DFT results

formula	space group	system	theory	remark	result
low-cristobalite SiO2(101) carrying 4.9 single (Q³) SiOH groups per 100 Å²	-	reaction Sn-O-H* + ZnEt2 → Sn-O-ZnEt* + C2H6 (next cycle's ligand exchange; following O-H* + SnCl4 → O-SnCl3* + HCl and then O-SnCl3* + H2O → O-SnCl2(OH)* + HCl and then O-SnCl2(OH)* + H2O → O-SnCl(OH)2* + HCl and then O-SnCl(OH)2* + H2O → O-Sn(OH)3* + HCl; the grafted Sn is bonded to one O and one OH of the surface), 1.63 nm² cell	r2SCAN+rVV10	the starting surface has a lower form; charges from the smooth valence density	AIM charge of the reacting O atom in the transition structure -1.21 e; AIM charge of the reacting H atom in the transition structure 0.42 e; AIM charge of the reacting Zn atom in the transition structure 0.93 e; AIM charge of the reacting C atom in the transition structure -0.41 e
amorphous ternary oxide containing indium and zinc in a mole ratio of 1 to 2	-	O atom (bonded to 2 In and 2 Zn; 2.96 Å from the defect) at an O vacancy holding one H (charge +1; as H on metal; the missing O was bonded to 1 In and 3 Zn; nearest metals Zn at 1.7 Å, Zn at 2.0 Å, Zn at 2.3 Å, In at 2.8 Å and In at 3.1 Å)	HSE06 on r2SCAN geometries	such values missed their lab check; a learned potential made the glass; includes a lasting rearrangement of the glass	C_Q (e²qQ/h) of ¹⁷O -3.61 MHz
amorphous ternary oxide containing gallium and zinc in a mole ratio of 1 to 1	-	Ga atom (bonded to 4 O; 3.92 Å from the defect) at interstitial H (charge -1; as a hydroxyl; nearest metals Zn at 2.4 Å, Zn at 2.4 Å, Zn at 2.6 Å, Zn at 2.7 Å and Zn at 3.2 Å)	DFT-r2SCAN	such values missed their lab check; a learned potential made the glass; metals trap two of the electrons; includes a lasting rearrangement of the glass	C_Q (e²qQ/h) of ⁷¹Ga -9.6 MHz; quadrupolar asymmetry 0.74
an O vacancy with added F near the interface of amorphous HfO2 on amorphous Al2O3	-	5.5 Å into the amorphous HfO2 from interface 1	DFT-HSE06	one site in one model; includes a wider rearrangement of the stack; not checked against measurements	binding energy of F relative to a free F atom (positive if bound), charge state +1 before and after binding 7.04 eV; energy gain on capture of a free F atom (positive if bound), Fermi level at the a-HfO2 conduction band minimum 5.64 eV
Zr/Al(111) (single adatom, B step, triangular microfacet)	-	-	transition-state theory on r2SCAN+rVV10	this method missed its lab check on barriers; the adatom is metastable, as it's lower once it enters or rearranges the surface	hop-over (roll-over) step-descent rate per path at 25 °C 3.4e-05 s⁻¹; hop-over (roll-over) step-descent rate per path at 100 °C 0.081 s⁻¹; hop-over (roll-over) step-descent rate per path at 250 °C 560 s⁻¹; hop-over (roll-over) step-descent rate per path at 400 °C 75000 s⁻¹
rutile GeO2	P42/mnm	Y on Ge's site, charge 0, spin 1/2, about Cs symmetry, nucleus: Ge with 6 O at 1.87 to 1.92 Å, 3.22 Å from the atom with the most spin	DFT-HSE06	the isotropic part lacks core polarization	isotropic component of the germanium-73 hyperfine tensor 1.28 MHz; anisotropic ⁷³Ge hyperfine coupling constant b (A∥ = a + 2b) -0.06 MHz
the reactant complex of the gas-phase ligand exchange PtHF5 + BH3 → PtH2F4 + BH2F	-	triplet	ωB97X-D3(BJ)	-	overall charge on the first reactant's atoms by Hirshfeld (stockholder) partitioning -0.21 e; fragment spin population of reactant 1 1.09
Ru(0001)-(2×2) with 0.25 ML of O in hcp sites	-	C atom (bonded to 3 H and C; C-C 1.53 Å; one of 3 alike) of intact adsorbed Hf(NEtMe)4, coverage 0.57 per nm²	r2SCAN ΔSCF on r2SCAN+rVV10 geometries	not checked against measurements	initial-state part of the C 1s shift (relative to C bonded to 3 H and C in gaseous Hf(NEtMe)4, after adding the adsorbate-free surface's work function) 1.70 eV
monoclinic ZrO2	P2_1/c	substitutional Se impurity at the O site, charge +3, spin 1/2, on the O site with 3 Zr at a mean 2.09 Å, about C1 symmetry, nucleus: Zr with 7 O at 2.03 to 2.30 Å and 1 Se at 3.54 Å, 3.54 Å from the atom with the most spin	r2SCAN on HSE06 geometries	this charge is never the stable one; the sign means little, as η is near 1	quadrupolar coupling constant of ⁹¹Zr 25.7 MHz
gas-phase ligand exchange Ti(N(CH3)2)4 + SiH2I2 → Ti(N(CH3)2)3I + SiH2IN(CH3)2	-	-	ωB97M-V//ωB97X-D3(BJ)	not checked against measurements; part of the path wasn't followed, so the barrier may be higher	relative enthalpy ΔH of the singlet TS at 298 K (separated reactants as zero) -11.7 kJ mol⁻¹
cubic BN	-	complex formed by a substitutional Si impurity at the B site and a substitutional C impurity at the N site, charge +1, spin 1/2, about C3v symmetry, nucleus: N with 4 B at 1.56 Å, 4.95 Å from the atom with the most spin, mean of 3 alike	DFT-HSE06	probably depends on the cell's size	nitrogen-14 hyperfine interaction tensor eigenvalue closest to zero 0.01 MHz; principal component of A(¹⁴N) with the second-largest magnitude 0.02 MHz; largest-magnitude principal value of the ¹⁴N hyperfine tensor 2.90 MHz; core spin-polarisation contribution to the ¹⁴N Fermi contact term -0.93 MHz
zinc-blende GaP	F-43m	Mn on Ga's site, charge 0, spin 2, about C3v symmetry, nucleus: P with 3 Ga at 2.34 to 2.35 Å and 1 Mn at 2.40 Å, 2.4 Å from the atom with the most spin, mean of 3 alike	r2SCAN on HSE06 geometries	the isotropic part lacks core polarization	isotropic ³¹P hyperfine coupling constant -2.30 MHz; anisotropic part of the ³¹P hyperfine tensor, (A∥ − a_iso)/2 -3.15 MHz
β-Si3N4	P63/m	interstitial Ta, net spin 0 μB at charge -1 and 1 μB at charge -2, in a metastable form at charge -1	HISS	one charge is never the lowest (negative U); a lower electronic state was found; the same atoms are lower as another defect; this method missed its lab check	charge-state transition level (-/2-) referenced to the VBM 4.60 eV; charge-state transition level (-/2-) under the CBM 2.02 eV
interstitial C near the interface of HfO2/SiO2 on Si(001) (model 2)	-	0.1 Å into the amorphous SiO2 from interface 3, the second interface of SiO2 with HfO2, bonded to 2 O + 1 Si at charge +2, bonded to 1 Hf + 1 O + 1 Si at charge -1	DFT-HSE06	one site in one model	net spin moment of the cell at charge 0 0.00 μB; shortest bond distance from the C atom, to a neighbouring O, charge state 0 1.255 Å; atomic charge of C in the intrinsic atomic orbital basis, charge state 0 -0.19 e
SrTiO3–BaZrO3 perovskite superlattice with (111) orientation	-	2 and 2 cation planes in turn, stress-free, space group P1, pseudocubic axes a ≤ b ≤ c, single domain at 0 K and fixed strain	DFT-PBEsol	the same calculation in r2SCAN+rVV10 missed its lab check; functionals disagree on how polar it is; the cell is polar, so this may be a frozen ferroelectric's response; omits the quantum motion that keeps real SrTiO3 non-polar	k value normal to the layers between fields of ±1 MV/cm 145; ΔP(1 MV/cm) normal to the layers, stiffer sense 12.10 μC cm⁻²; dielectric energy density at 1 MV/cm normal to the layers, stiffer field direction 6.15 J/cm³; out-of-plane induced polarization at a field of 1 MV/cm, softer sense 13.34 μC cm⁻²; energy density stored at 1 MV/cm normal to the layers, in the softer sense 6.71 J/cm³
amorphous ternary oxide containing indium and gallium in a mole ratio of 1 to 2	-	O atom (neighbours Ga at 1.97 Å (which has 5 O), In at 2.15 Å (5 O), Ga at 2.15 Å (6 O), In at 2.28 Å (6 O)), defect-free, quenched sample 1, 1 eV broadening, energy scale calibrated to ZnO's measured peak	r2SCAN with half a core hole	not checked against measurements; a learned potential made the glass	peak absorption cross section at the oxygen K edge (1st peak out of 4) 1.06 Mb; X-ray absorption cross-section σ at the 2nd of 4 O K-edge peaks 1.13 Mb; O K-edge XANES intensity at the top of peak 3 of 4 (as a cross section) 0.86 Mb; σ_peak (O K-edge, peak 4 of 4) 0.68 Mb
a-Si:H with 10 at.% H (H12Si108 model)	-	reaction Si-Si + HCl → Si-Cl + H-Si of one molecule with one Si-Si bond, at one 2.29 Å bond picked as typical, with the attacked Si bonded to 1 H and 3 Si, and the leaving Si to 4 Si at angles of 103°, 113° and 123° to the bond	r2SCAN on r2SCAN+rVV10 geometries	the same calculation in r2SCAN+rVV10 missed its lab check on reaction energies; a learned potential made the glass; other bonds change too; some cells of the glass have a lower form; the attacked bond doesn't fully break	overall reaction energy from the free gas molecule and guest-free glass to the product (negative if downhill) 0.98 eV
amorphous ternary oxide containing indium and zinc in a mole ratio of 1 to 1	-	hydroxyl's O at interstitial H (charge +1)	LAK with a full core hole on r2SCAN geometries	such values missed their lab check; a learned potential made the glass; some sites aren't minima in HSE06; some sites include a lasting rearrangement of the glass	O K-edge XAS centroid (528–548 eV, 1 eV broadening, calibrated to the measured ZnO peak), averaged over the 9 sites bonded to 2 In and 1 Zn 539.33 eV; 8-site mean of the normalised first moment M1/M0 of the O K-edge XAS for absorbers bonded to 3 In (528–548 eV integration window, 1 eV broadening, calibrated against the measured ZnO peak) 539.32 eV; O K-edge XAS centroid (528–548 eV, 1 eV broadening, calibrated to the measured ZnO peak), averaged over the 6 sites bonded to 1 In and 2 Zn 539.39 eV; 4-site mean of the normalised first moment M1/M0 of the O K-edge XAS for absorbers bonded to 3 Zn (528–548 eV integration window, 1 eV broadening, calibrated against the measured ZnO peak) 539.38 eV; site-averaged O K-edge onset shift ΔE_onset (28 sites, relative to the same atom in the defect-free cell) 1.94 eV; shift in the O K-edge onset energy relative to the same atom in the defect-free structure, lowest value among 28 sites 1.03 eV
non-crystalline In–Ga–Zn oxide with [In]:[Ga]:[Zn] = 1:2:1	-	O atom (neighbours Zn at 1.87 Å (which has 4 O), Ga at 1.90 Å (3 O), In at 2.04 Å (5 O); 3.27 Å from the defect) at an O vacancy (charge 0; the missing O was bonded to 2 Ga and 1 Zn; nearest metals Zn at 1.6 Å, Ga at 1.7 Å, Ga at 2.3 Å, Ga at 2.8 Å and Zn at 3.7 Å), 1 eV broadening, energy scale calibrated to ZnO's measured peak	LAK with a full core hole on r2SCAN geometries	not checked against measurements; a learned potential made the glass	peak absorption cross section at the oxygen K edge (1st peak out of 3) 0.90 Mb; X-ray absorption cross-section σ at the 2nd of 3 O K-edge peaks 0.77 Mb; O K-edge XANES intensity at the top of peak 3 of 3 (as a cross section) 0.43 Mb
diffusion of the O vacancy in bulk monoclinic HfO2	-	charge 0	DFT-r2SCAN	this method missed its lab check; not relaxed in its magnetic state	migration barrier of the O vacancy 1.95 eV
amorphous Al2O3 with 7.2 OH per nm²	-	C atom (in a molecule with no bond to the surface; bonded to 2 F and 2 C; one of 4 alike) of intact adsorbed octafluorocyclobutane, coverage 0.90 per nm²	r2SCAN ΔSCF on r2SCAN+rVV10 geometries	its lab check passed, but had no case like this; one small patch, and a learned potential made the glass; the surface is metastable, as it has a lower form; a bond of the surface opens	C 1s core ionization energy (relative to the vacuum level of the surface with no adsorbate, calibrated using one experimental peak) 296.20 eV
Ge(100)-(2×1) with 0.5 ML SH and 0.5 ML H, one of each per dimer, every SH on the same side of the dimer row	-	reaction S-H* + AlMe3 → S-AlMe2* + CH4 (first ligand exchange), 1.28 nm² cell	transition-state theory on HSE06-D3(BJ)//r2SCAN+rVV10	r2SCAN+rVV10 missed its lab check on barriers	log₁₀ of the first-order rate constant for reaction from the adsorbed state, in s⁻¹, at 300 °C 8.0; log₁₀ of the first-order rate constant for reaction from the adsorbed state, in s⁻¹, at 400 °C 8.7
zinc-blende GaAs	F-43m	O on As's site next to Si on As's site, charge -1, spin 1/2, about C1 symmetry, nucleus: As with 4 Ga at 2.44 to 2.46 Å, 2.46 Å from the atom with the most spin	DD-PBE0 on HSE06 geometries	this charge is never the stable one	⁷⁵As nuclear quadrupole coupling constant -30.6 MHz; spin-up minus spin-down electron count in the atom's Voronoi cell 0.052 electrons
hexagonal La2O3	P-3m1	Y on La's site next to Zr on La's site, charge 0, spin 1/2, about Cs symmetry, nucleus: La with 7 O at 2.34 to 2.77 Å, 6.46 Å from the atom with the most spin, mean of 2 alike	DD-PBE0 on HSE06 geometries	this charge is never the stable one; the isotropic part lacks core polarization	isotropic hyperfine constant a_iso of ¹³⁹La 16.3 MHz; ¹³⁹La dipolar hyperfine term A_dip (A∥ = A_iso + 2A_dip) -0.28 MHz
aqueous cleavage of the Si-Si bond of Si(NH2)3-SiH3 (a cluster model of silicon-rich nitride) by F⁻	-	3 further explicit waters, etchant at 1 mol/L, associative path	ωB97M-V/C-PCM//B3LYP-D4	this method missed its lab check	relative free energy of the product complex (PC) at 25 °C, with the sum of the isolated reactants set to zero -65.7 kJ mol⁻¹
surface-fluorinated bixbyite In2O3(111) (F coverage: 3.4 atoms/nm²)	-	ligand transfer F* + SiHCl(CH3)2 → H* + SiFCl(CH3)2, which hands H to a top In atom (originally bonded to 3 O and 3 F), 1.78 nm² cell	transition-state theory on ωB97M-V//r2SCAN+rVV10	r2SCAN+rVV10 missed its lab check on barriers; the reagent may bind far more strongly at the surface's O	log10 of the first-order rate constant in s⁻¹ for reaction of the adsorbed reactant at 150 °C 1.0; log10 of the first-order rate constant in s⁻¹ for reaction of the adsorbed reactant at 250 °C 3.2; log10 of the first-order rate constant in s⁻¹ for reaction of the adsorbed reactant at 350 °C 4.6
insertion reaction HfF4 + GeH2 → Hf(GeH2F)F3 in the gas phase	-	-	ωB97X-D3(BJ)	the bond is only partly broken in the product	Hirshfeld charge on Hf in the product 0.85 e; Hirshfeld charge on Ge in the product 0.25 e
Mo_Zn-doped MgZnO2 (Pmc2_1, 3.12% of Zn sites, 6.6×10^20 cm^-3)	-	ordered alloy, periodic array of neutral dopants, at the undoped r2SCAN lattice, site symmetry 1, no spin-orbit coupling	LAK on r2SCAN geometries	not checked against measurements; another form is close in energy, and other methods may prefer it	theoretical mean position of the lowest impurity band in the majority spin channel within the gap above E_VBM 1.53 eV; theoretical bottom of the lowest majority-spin impurity band in the gap, above the valence band edge 1.43 eV; theoretical upper edge of the lowest majority-spin in-gap impurity band above the VBM 1.63 eV; occupation of the lowest majority-spin impurity-derived band between the VBM and CBM 100 %; Mo site-projected fraction of the lowest majority-channel impurity band in the gap 77 %; fraction on the neighbours of Mo of the lowest majority-spin impurity band in the gap 16 %
amorphous ternary oxide containing indium and gallium in a mole ratio of 3 to 1	-	O atom (bonded to 1 In and 2 Ga; 2.88 Å from the defect) at an O vacancy holding two H (charge 0; as two H on metals; the missing O was bonded to 2 In and 2 Ga; nearest metals Ga at 1.8 Å, In at 2.3 Å, Ga at 2.5 Å, In at 2.6 Å and Ga at 3.5 Å)	HSE06 on r2SCAN geometries	such values missed their lab check; a learned potential made the glass	C_Q (e²qQ/h) of ¹⁷O 3.88 MHz
Si(100)-(2×1), with one H on each dimer atom, after adding 2.5 HCl per nm²	-	one impact of a neutral 25 eV Ar atom, incident along the normal, on a line that passes 0.89 Å from H 0.8 Å below the top and 0.40 Å from Si 2.1 Å below the top, slab at 0 K	RPBE on r2SCAN geometries	not checked against measurements; a longer run might end differently; one trajectory, not a mean	net energy change of the relaxed slab plus any departed species at rest, relative to the pristine slab and the free projectile 3.13 eV
zinc-blende SiGe	-	substitutional Ag impurity at the Si site, an ordered alloy, net spin 1 μB at charge 0 and 2 μB at charge -1	DFT-r2SCAN	the spin is unsure; such values missed their lab check	FWHM at 0 K of the luminescence from electron capture by a centre of charge 0 0.06 eV
O-for-N substitution near the SiO2/Si3N4 interface	-	0.4 Å into the amorphous Si3N4 from interface 2, at a site bonded to 3 Si, Fermi level at the VBM of amorphous Si3N4, against O2 molecules and N2 molecules	DFT-r2SCAN	one site in one model; not checked against measurements	defect formation energy in charge state +1 -3.12 eV